trigonal Y3Bi2P in No. 164
functional: r²SCAN+rVV10
shear modulus: 42.2 GPa
Young's modulus: 105 GPa
Poisson ratio: 0.25
density: 7.07 g/cm³
hydrostatic bulk modulus: 69.6 GPa
universal anisotropy index: 0.98

triclinic C16H11BrN2O3 in No. 2
functional: r²SCAN+rVV10
electron mass (at 15° from b): 8.2 m_e
electron mass (at 16° from the normal to the ab plane): 35 m_e